Calculated properties

| Crystal | Space group | System | Theory | Result |
|---|---|---|---|---|
| MgHgSe2 | P21/m | Li substituting for Hg, 12.5% Li | r²SCAN | unit-cell edge length a 3.962 Å; cell parameter along the b axis 6.895 Å; c 7.173 Å; average nearest-neighbor distance at the 3-coordinate dopant site 2.463 Å; relative change in volume per atom -0.968 % |
| tetragonal PdNb8 | No. 139 | - | r²SCAN | unit-cell edge length a 9.732 Å; c 3.355 Å; crystal density 8.881 g/cc; mean distance to the closest neighbouring atom 2.829 Å; avg. distance from Nb to its 8 NNs 2.841 Å |
| tetragonal copper aluminum diselenide | No. 84 | Cd_{Cu} center, 1 in 8 | HSE | unit-cell edge length a 6.184 Å; c 6.183 Å; average nearest-neighbor distance at the 2-coordinate dopant site 2.792 Å; relative change in volume per atom 2.715 % |
| rhombohedral NiPd5 | No. 155 | Cd_{Pd} center (next to 3 Ni and 9 Pd), 1 in 20 | r²SCAN | unit-cell edge length a 4.728 Å; c 13.60 Å; average nearest-neighbor distance at the 12-coordinate dopant site 2.769 Å; relative change in volume per atom 1.152 % |
| tetragonal Sc5SbTe4 | No. 87 | - | r²SCAN | unit-cell edge length a 9.313 Å; c 5.884 Å |
| trigonal niobium digermanide | No. 153 | Cd_{Ge} center, 1 in 18 | r²SCAN | unit-cell edge length a 4.997 Å; c 6.823 Å; average nearest-neighbor distance at the 10-coordinate dopant site 2.850 Å; relative change in volume per atom 1.318 % |
| hexagonal Al5W | No. 182 | - | r²SCAN | unit-cell edge length a 4.869 Å; c 8.833 Å |
| Nb2TiMoC4 | I-4m2 | Hf substituting for Mo, 1 in 4 | r²SCAN | unit-cell edge length a 4.433 Å; c 8.850 Å; average nearest-neighbor distance at the 6-coordinate dopant site 2.247 Å; relative change in volume per atom 1.256 % |
| tetragonal SnTiSr3O7 | No. 107 | - | r²SCAN | unit-cell edge length a 3.989 Å; c 20.48 Å; crystal density 5.516 g/cc; mean distance to the closest neighbouring atom 2.125 Å; avg. distance from Ti to its 6 NNs 1.977 Å |
| In8SeS7 | Pm | As substituting for S (site 4 of 7), 1 in 14 | r²SCAN | unit-cell edge length a 4.588 Å; cell parameter along the b axis 4.012 Å; c 21.62 Å; average nearest-neighbor distance at the 3-coordinate dopant site 2.663 Å; relative change in volume per atom -1.365 % |
| thallium fluoride | - | (010) surface slab, about 9 Å thick | GGA-PBEsol | unit-cell edge length a 4.246 Å; cell parameter along the b axis 4.965 Å; mean distance to the closest neighbouring atom 2.447 Å; vertical distance between the top and bottom atoms 6.269 Å |
| TaNi3 | P63/mmc | - | r²SCAN | unit-cell edge length a 5.088 Å; c 4.274 Å; crystal density 12.37 g/cc; mean distance to the closest neighbouring atom 2.500 Å; minimum atomic pair distance r_min 2.486 Å |
| hexagonal Mg9Si5 | No. 176 | Ru_{Si} center (site 1 of 3), 1 in 10 | r²SCAN | unit-cell edge length a 7.171 Å; c 12.14 Å; average nearest-neighbor distance at the 9-coordinate dopant site 2.698 Å; relative change in volume per atom -0.391 % |
| trigonal Sn8Cu3Au5 | No. 164 | Bi_{Sn} center (site 4 of 4), 1 in 24 | r²SCAN | unit-cell edge length a 4.293 Å; c 21.42 Å; average nearest-neighbor distance at the 6-coordinate dopant site 2.882 Å; relative change in volume per atom 0.567 % |
| rhombohedral silver indium selenide | No. 166 | Si_{Ag} center, 1 in 7 | GGA-PBEsol | unit-cell edge length a 3.945 Å; c 19.25 Å; average nearest-neighbor distance at the 6-coordinate dopant site 2.658 Å; relative change in volume per atom -0.223 % |
| monoclinic NbFrOBr4 | No. 5 | - | r²SCAN | unit-cell edge length a 13.43 Å; cell parameter along the b axis 4.143 Å; c 8.636 Å |